First-principles data

Calculations on La2Ir4ZnSn3 (space group P-4m2) with r2SCAN yield a CIELAB lightness L* of 77, a CIE a* of 1, a colour coordinate b* of 1 and a chroma in the CIE L*a*b* colour space of 1.
Calculations on Ta$_{2}$RhPt$_{6}$ (space group C2/m) with r2SCAN yield a CIELAB lightness L* of 80, a CIE a* of 1, a colour coordinate b* of 1 and a chroma in the CIE L*a*b* colour space of 2.
With r2SCAN, we obtain for Au2InSn3 (space group Ibam) a CIELAB lightness L* of 86, a CIE a* of 2, a colour coordinate b* of 1 and a chroma in the CIE L*a*b* colour space of 2.
Calculations on Sc$_{4}$RuAu$_{3}$ (space group P4/mmm) with r2SCAN yield a CIELAB lightness L* of 71, a CIE a* of -1, a colour coordinate b* of 9 and a chroma in the CIE L*a*b* colour space of 9.
Calculations on Ce$_{2}$Sc$_{2}$Si$_{2}$C (space group I4/mmm) with r2SCAN yield a CIELAB lightness L* of 71, a CIE a* of 1, a colour coordinate b* of -1 and a chroma in the CIE L*a*b* colour space of 2.
Calculations on Ti3AuC (space group P21/m) with r2SCAN yield a CIELAB lightness L* of 78, a CIE a* of 0.00, a colour coordinate b* of 6 and a chroma in the CIE L*a*b* colour space of 6.
With r2SCAN, we obtain for YbPd2Si (space group Pnma) a CIELAB lightness L* of 77, a CIE a* of -4, a colour coordinate b* of 6 and a chroma in the CIE L*a*b* colour space of 7.
Calculations on Ce2MnN3 (space group Immm) with r2SCAN yield a CIELAB lightness L* of 69, a CIE a* of -1, a colour coordinate b* of 2 and a chroma in the CIE L*a*b* colour space of 2.
With r2SCAN, we obtain for Ca$_{2}$Co$_{2}$Rh$_{2}$IrB$_{4}$ (space group Fmmm) a CIELAB lightness L* of 73, a CIE a* of -2, a colour coordinate b* of 3 and a chroma in the CIE L*a*b* colour space of 4.
Calculations on ScMg2Rh (space group I4/mmm) with r2SCAN yield a CIELAB lightness L* of 78, a CIE a* of 4, a colour coordinate b* of 5 and a chroma in the CIE L*a*b* colour space of 6.
Calculations on AgIn$_{3}$Sn$_{2}$Se$_{8}$ (space group R3m) with r2SCAN+rVV10 yield a CIELAB lightness L* of 60, a CIE a* of -2, a colour coordinate b* of -2 and a chroma in the CIE L*a*b* colour space of 3.
Calculations on Y5HfP6 (space group C2/m) with r2SCAN yield a CIELAB lightness L* of 68, a CIE a* of -1, a colour coordinate b* of 1 and a chroma in the CIE L*a*b* colour space of 1.
With r2SCAN, we obtain for In$_{7}$Sn$_{3}$Bi$_{2}$ (space group P2/m) a CIELAB lightness L* of 93, a CIE a* of 0.00, a colour coordinate b* of 0.00 and a chroma in the CIE L*a*b* colour space of 1.
With r2SCAN, we obtain for Pd$_{2}$AuSn$_{4}$ (space group C2/m) a CIELAB lightness L* of 86, a CIE a* of 0.00, a colour coordinate b* of 3 and a chroma in the CIE L*a*b* colour space of 3.
With r2SCAN, we obtain for Hf$_{8}$C$_{3}$N$_{2}$ (space group C2/m) a CIELAB lightness L* of 75, a CIE a* of -1, a colour coordinate b* of 5 and a chroma in the CIE L*a*b* colour space of 5.
With r2SCAN, we obtain for Sr2Pd6Si (space group R-3m) a CIELAB lightness L* of 76, a CIE a* of 1, a colour coordinate b* of 0.00 and a chroma in the CIE L*a*b* colour space of 1.
Calculations on CaNiAs (space group I4$_{1}$md) with r2SCAN yield a CIELAB lightness L* of 77, a CIE a* of 0.00, a colour coordinate b* of 14 and a chroma in the CIE L*a*b* colour space of 14.
Calculations on YAg$_{3}$Al (space group P2$_{1}$/m) with r2SCAN yield a CIELAB lightness L* of 82, a CIE a* of 2, a colour coordinate b* of 9 and a chroma in the CIE L*a*b* colour space of 9.
Calculations on MgPd5S (space group P4/mmm) with r2SCAN yield a CIELAB lightness L* of 82, a CIE a* of 3, a colour coordinate b* of 6 and a chroma in the CIE L*a*b* colour space of 7.
With r2SCAN, we obtain for V2WIr3 (space group P4/mmm) a CIELAB lightness L* of 82, a CIE a* of -2, a colour coordinate b* of -2 and a chroma in the CIE L*a*b* colour space of 3.
Calculations on CuTe2 (space group Pnnm) with r2SCAN+rVV10 yield a CIELAB lightness L* of 78, a CIE a* of -2, a colour coordinate b* of 12 and a chroma in the CIE L*a*b* colour space of 12.
Calculations on Ti$_{4}$C$_{3}$N (space group R$\bar{3}$m) with r2SCAN yield a CIELAB lightness L* of 71, a CIE a* of -4, a colour coordinate b* of -3 and a chroma in the CIE L*a*b* colour space of 5.
Calculations on ordered LaIn$_{0.2}$Ga$_{0.8}$ (space group P4/mmm) with r2SCAN yield a CIELAB lightness L* of 83, a CIE a* of -4, a colour coordinate b* of 1 and a chroma in the CIE L*a*b* colour space of 4.
With r2SCAN, we obtain for CaNiCN (space group P4/nmm) a CIELAB lightness L* of 64, a CIE a* of -1, a colour coordinate b* of -1 and a chroma in the CIE L*a*b* colour space of 1.